rev-vdW-DF2 run on reaction Al(CH3CH(CH2)CH3)I2* → AlI2* + CH3CH(CH2)CH3* on Al-terminated D023-ZrAl3(110) (remark: this method missed its lab check; no saddle, as the path falls straight to the products; a reactant or product has no intact minimum) finished: top of the proposed energy profile, with the gas-phase reactant as the zero of energy = -2.09 eV
optB88-vdW//rev-vdW-DF2 run on the reaction I2* → 2 I* on Si/Ti-terminated Ti5Si3(0001) (remark: the same calculation in rev-vdW-DF2 missed its lab check; the program warned about an electronic state; no saddle was found on the path; a reactant or product has no intact minimum) finished: top of the proposed energy profile, with the gas-phase reactant as the zero of energy = -2.56 eV
rev-vdW-DF2 run on dissociation of adsorbed SiH4 into adsorbed SiH3 and H on the Co/Si-terminated CoSi2(110) surface (remark: this method missed its lab check; it probably has a faster way to split; no saddle, as the path falls straight to the products; a reactant or product has no intact minimum) finished: top of the proposed energy profile, with the gas-phase reactant as the zero of energy = -0.18 eV
r2SCAN+rVV10//rev-vdW-DF2 run on reaction Al(C2H5)3* → Al(C2H5)2* + C2H5* on Al-terminated θ-CuAl2(001) precovered with 1.1 iPr-amd per nm², 1.83 nm² cell, iPr-amd: N,N'-diisopropylacetamidinate (remark: the same calculation in rev-vdW-DF2 missed its lab check on clean surfaces' barriers; no saddle was found on the path) finished: top of the proposed energy profile, with the gas-phase reactant as the zero of energy = -1.08 eV